Computed values

Compound & Space group & Case & Method & Eg used (HSE06+SOC) [eV] \\
\hline
zinc-blende GaSb & F-43m & temperature: 600, bands: hse06, carriers: electrons, doping: 19 & r²SCAN's bands fitted to HSE06's (with spin-orbit coupling) & 0.55 \\
Cd3Se2S & Cc & - & r²SCAN's bands fitted to HSE06's (with spin-orbit coupling) & 1.60 \\
ZrAuGa & F-43m & temperature: 900, bands: hse06, carriers: holes, doping: 19 & r²SCAN's bands fitted to HSE06's (with spin-orbit coupling) & 0.79 \\
CdZnSb2 & Pca2_1 & temperature: 600, bands: hse06, carriers: holes, doping: 19 & r²SCAN's bands fitted to HSE06's (with spin-orbit coupling) & 0.38 \\
GaAlO3 & R-3 & temperature: 300, bands: hse06, carriers: electrons, doping: 19 & r²SCAN's bands fitted to HSE06's (with spin-orbit coupling) & 6.04 \\
sulvanite Cu3NbTe4 & P-43m & temperature: 600, bands: hse06, carriers: electrons, doping: 19 & r²SCAN's bands fitted to HSE06's (with spin-orbit coupling) & 1.49 \\
Th3P4 & I-43d & temperature: 600, bands: hse06, carriers: electrons, doping: 19 & r²SCAN's bands fitted to HSE06's (with spin-orbit coupling) & 0.55 \\
NaCdSb & Pnma & temperature: 900, bands: hse06, carriers: holes, doping: 19 & r²SCAN's bands fitted to HSE06's (with spin-orbit coupling) & 0.41 \\
CdZnSb4 & P2_1/c & - & r²SCAN's bands fitted to HSE06's (with spin-orbit coupling) & 0.84 \\
Pb3Ge10Te10S3 & R3 & temperature: 300, bands: hse06, carriers: holes, doping: 19 & r²SCAN's bands fitted to HSE06's (with spin-orbit coupling) & 0.75 \\
alpha-As2Te3 & C2/m & temperature: 600, bands: hse06, carriers: electrons, doping: 19 & r²SCAN's bands fitted to HSE06's (with spin-orbit coupling) & 0.58 \\
In4S3 & Pnnm & temperature: 300, bands: hse06, carriers: electrons, doping: 19 & r²SCAN's bands fitted to HSE06's (with spin-orbit coupling) & 1.13 \\